First-principles data

| formula | space group | functional | remark | top zone-centre optical mode [cm^-1] |
|---|---|---|---|---|
| CoAg2Al2 | R3m, no. 160 | MACE-MPA-0 (machine-learned potential) | without LO-TO splitting | 240 |
| ScSnTe | P4/nmm, no. 129 | DFT-PBEsol | without LO-TO splitting | 200 |
| PtPd3Ni4 | I4/mmm, no. 139 | PET-OMat-S (machine-learned potential) | without LO-TO splitting | 238 |
| SrAu3Si2 | C2/m | PET-OMat-S (machine-learned potential) | without LO-TO splitting | 376 |
| Hf2Cu2Ga | P4/mbm, no. 127 | MACE-MPA-0 (machine-learned potential) | without LO-TO splitting | 233 |
| Ca2PbSnO6 | P2_1/c, no. 14 | SevenNet-0+D3(BJ) (machine-learned potential) | without LO-TO splitting | 626 |
| TiNi4Al5 | P4/mmm, no. 123 | PET-OMat-S (machine-learned potential) | without LO-TO splitting | 347 |
| Ta5Pt | Cmmm, no. 65 | DFT-PBEsol | without LO-TO splitting | 188 |
| ZrTa5Nb4 | P4/mmm, no. 123 | PET-MAD-S 1.6 (machine-learned potential) | without LO-TO splitting | 169 |
| LaYAg2 | P4/mmm, no. 123 | PET-OMat-S (machine-learned potential) | without LO-TO splitting | 129 |
| Cu2CrS4 | I-42m, no. 121 | rVV10 | without LO-TO splitting | 450 |
| SrPd4In6 | I-42m, no. 121 | PET-OMat-S (machine-learned potential) | without LO-TO splitting | 194 |
| Sc5Au4In | P4/mmm | DFT-PBEsol | without LO-TO splitting | 255 |
| KBiSSe | R3m | PET-OMAD-S+D3(BJ) (machine-learned potential) | without LO-TO splitting | 235 |
| Hf2Nb3C2N3 | C2/m, no. 12 | PET-OMAD-S (machine-learned potential) | without LO-TO splitting | 658 |
| Ti2SnN | P6_3/mmc, no. 194 | PET-OMAD-S (machine-learned potential) | without LO-TO splitting | 566 |
| MgCdHgTe3 | Cm | MACE-MPA-0 (machine-learned potential) | without LO-TO splitting | 224 |
| WPtNi | I4mm | MACE-MPA-0 (machine-learned potential) | without LO-TO splitting | 214 |
| Cr5Mn | C2/m, no. 12 | PET-OMat-S (machine-learned potential) | without LO-TO splitting | 329 |
| Ba3In2As4 | C2/m | PET-MAD-S 1.6 (machine-learned potential) | without LO-TO splitting | 220 |
| RbLiBr2 | Immm, no. 71 | DFT-PBEsol | without LO-TO splitting | 371 |
| YScCu | I4mm, no. 107 | DFT-PBEsol | without LO-TO splitting | 183 |
| Ca3IrSn3 | C2/m, no. 12 | DFT-PBEsol | without LO-TO splitting | 204 |
| Pb4SnS2Se3 | Cm, no. 8 | PET-OMat-S (machine-learned potential) | without LO-TO splitting | 211 |
| BaCaPb | P4/nmm, no. 129 | DFT-PBEsol | without LO-TO splitting | 188 |
| BaAu2BiSb | P4/nmm, no. 129 | DFT (LDA) | without LO-TO splitting | 183 |
| TiCo2NiSi2 | Pmn2_1, no. 31 | MACE-MPA-0 (machine-learned potential) | without LO-TO splitting | 405 |
| Ba2NiZn | R3m, no. 160 | DFT-PBEsol | without LO-TO splitting | 170 |
| CuIn2Se3Cl | Cm | DFT-PBEsol | without LO-TO splitting | 279 |
| Y4NbN5 | I4, no. 79 | PET-OMat-S (machine-learned potential) | without LO-TO splitting | 496 |
| BaCuO2 | P3_121, no. 152 | DFT-PBEsol | without LO-TO splitting | 582 |
| TiRuFeAl | F-43m | DFT-PBEsol | without LO-TO splitting | 344 |